First-principles data

| Compound | Case | Theory | Remark | Result |
|---|---|---|---|---|
| Si(100)-(2×1), with one H on each dimer atom | surface Si atom (bonded to 2 H and 2 Si; 0.1 Å above the adsorbate-free surface's top heavy atom) beside reacted AlHMe2 (inserted into a surface Si-Si bond), coverage 0.85 per nm² | r2SCAN+rVV10 | other products may be lower | minimum Si–H bond length 1.49 Å; maximum bond distance r_max(Si–H) 1.52 Å; Si-Si bond distance 2.34 Å |
| bare (100)-oriented germanium surface with asymmetric dimers in a primitive (2×2) pattern | Si atom (in H8NSi3; bonded to 3 H and N; Si-N 1.75 Å) of reacted trisilylamine (split into H8NSi3 (on Ge) and H (on Ge)), adsorbed at an areal density of 0.78/nm² | r2SCAN+rVV10 | other products may be lower | minimum Si–H bond length 1.48 Å; maximum bond distance r_max(Si–H) 1.49 Å; vertical distance above the highest heavy atom of the adsorbate-free surface 1.8 Å |
| adsorbate-free (111) surface of CoSi₂ with Si/Co/Si as its top three atomic layers | Si atom (in SiH3; bonded to 3 H, and to Co of the surface) of reacted SiH4 (split into SiH3 (on Co) and H (on Co and Si)), adsorbed at an areal density of 0.91/nm² | r2SCAN+rVV10 | other products may be lower | minimum Si–H bond length 1.49 Å; maximum bond distance r_max(Si–H) 1.50 Å; bond length between adsorbate Si and surface Co 2.36 Å; vertical distance above the highest heavy atom of the adsorbate-free surface 1.9 Å |
| bare (001) surface of C54-TiSi₂ | Si atom (in SiH3; bonded to 3 H, and to 2 Si and 2 Ti of the surface) of reacted Si2H6 (split into 2 × SiH3 (on Si and Ti)), adsorbed at an areal density of 0.64/nm² | r2SCAN+rVV10 | the thin slab distorts; the surface is metastable, as it has a lower form; other products may be lower | minimum Si–H bond length 1.48 Å; maximum bond distance r_max(Si–H) 1.71 Å; shortest bond length Si-Si (to the surface) 2.34 Å; longest bond length Si-Si (to the surface) 2.36 Å; shortest adsorbate–surface Si–Ti distance 2.80 Å; longest Si–Ti(surf) bond length 2.99 Å |